{"formula": "Ca3InN3(001)", "sg": "Cmcm, no. 63", "case": "outermost layer Ca3InN3, subsurface Ca3InN3", "xc": "DFT-r2SCAN", "tensile surface stress averaged over directions [N/m]": 1.6}
{"formula": "ZrTaC2", "sg": "R-3m", "case": "(10-11) surface, ending in half a plane of Zr over C", "xc": "DFT-r2SCAN", "tensile surface stress averaged over directions [N/m]": 0.8}
{"formula": "YFeSi2", "sg": "P21/m", "case": "(10-1) surface, ending in Si over Si and Fe", "xc": "DFT-r2SCAN", "tensile surface stress averaged over directions [N/m]": 0.7}
{"formula": "fcc Cs(111)", "case": "outermost layer Cs, subsurface Cs", "xc": "DFT-r2SCAN", "tensile surface stress averaged over directions [N/m]": 0.0}
{"formula": "V2Se3", "sg": "P21/m", "case": "(10-1) surface, ending in Se over Se and VSe", "xc": "DFT-r2SCAN", "tensile surface stress averaged over directions [N/m]": 0.8}
{"formula": "RbCeTe2", "sg": "R-3m", "case": "(10-14) surface, ending in Te over RbCe", "xc": "r²SCAN+rVV10", "tensile surface stress averaged over directions [N/m]": 0.3}
{"formula": "Ti4Ta2C5(10-1)", "sg": "C2/m, no. 12", "case": "outermost layer Ta, subsurface Ti4C5", "xc": "DFT-r2SCAN", "tensile surface stress averaged over directions [N/m]": 3.5}
{"formula": "Ho2Al(101)", "sg": "Pnma, no. 62", "case": "outermost layer Ho, subsurface Al and 2 Ho", "xc": "DFT-r2SCAN", "tensile surface stress averaged over directions [N/m]": 1.0}
{"formula": "La3Ni4Ge4(107)", "sg": "Immm, no. 71", "case": "outermost layer Ni, subsurface Ni and 2 Ge", "xc": "DFT-r2SCAN", "tensile surface stress averaged over directions [N/m]": 0.5}
{"formula": "Heusler Rh2MnGe(100)", "sg": "Fm-3m, no. 225", "case": "outermost layer a half layer of MnGe, subsurface 2 Rh", "xc": "DFT-r2SCAN", "tensile surface stress averaged over directions [N/m]": 2.8}
{"formula": "FeB-type EuCu(001)", "case": "outermost layer Eu, subsurface Cu", "xc": "DFT-r2SCAN", "tensile surface stress averaged over directions [N/m]": 0.2}
{"formula": "V2MnRu(100)", "sg": "P4/mmm, no. 123", "case": "outermost layer a half layer of V, subsurface MnRu", "xc": "DFT-r2SCAN", "tensile surface stress averaged over directions [N/m]": 1.7}